First-principles data

| crystal | symmetry | functional | remark | formation energy [eV per atom] | measured |
|---|---|---|---|---|---|
| monoclinic SnSi2Ge2 | Cm | SCAN | doubtful: it includes the strain energy of another functional's geometry | 0.09 | - |
| trigonal Ga2AlBP4 | P3m1 | r2SCAN meta-GGA | - | -0.36 | - |
| cubic In4Sn4Bi3Sb | P-43m | r2SCAN meta-GGA | - | 0.17 | - |
| InCl2Br | Cm | r2SCAN meta-GGA | doubtful: it includes the strain energy of another functional's geometry | -1.30 | - |
| Sc4PN3 | Pm-3m | r2SCAN meta-GGA | - | -1.70 | - |
| Au2PdSn | R3m | DFT-LDA | doubtful: it includes the strain energy of another functional's geometry | -0.09 | - |
| WC-type VN | P-6m2 | HSE06 hybrid DFT | - | -1.32 | VN (B1, Fm-3m): formation enthalpy -217.3 kJ/mol |
| orthorhombic Cu3Al5 | Fmm2 | HSE06 hybrid DFT | doubtful: it includes the strain energy of another functional's geometry | -0.08 | - |
| hexagonal HfAuAl | P6_3/mmc | r2SCAN-L | - | -0.47 | - |
| cubic HfScTa4 | F-43m | GGA-PBEsol | - | 0.18 | - |
| rhombohedral BeZn4Te5 | R3m | PET-OMAD-S (machine-learned potential) | - | -0.38 | - |
| tetragonal TaNbW3 | I4mm | rev-vdW-DF2 | doubtful: it includes the strain energy of another functional's geometry | -0.07 | - |